Calculated properties

Formula; Space group; Method; Average volume per atom [Å³/atom]
FrLi3S2; P-3m1, No. 164; r2SCAN meta-GGA; 33.6
PdCuPO; P4/nmm, No. 129; DFT (PBEsol); 15.2
PdNi2Ga; P4/mmm, No. 123; MS-PBEl; 12.3
B3AlPSb3; R3m; DFT (PBEsol); 18.4
Hf3Pt3Ge2C; I-4m2, No. 119; PBEsol0; 17.8
TiOsGa2; F-43m, No. 216; DFT (PBEsol); 14.4
ZrAg5; Cmmm, No. 65; DFT (PBEsol); 17.6
Ru5GeSi4; P4/mmm, No. 123; PET-MAD-S 1.6 (machine-learned potential); 12.6
BiSbTe2I2; Pm, No. 6; r2SCAN+D3(BJ); 37.6
InAl4P3As2; Imm2, No. 44; PET-OMAD-S (machine-learned potential); 22.3
Co3Pt6NiPd2; P-1, No. 2; EAM (force field); 13.6
ZrRhAu2; P4/mmm, No. 123; PET-OMat-S (machine-learned potential); 17.5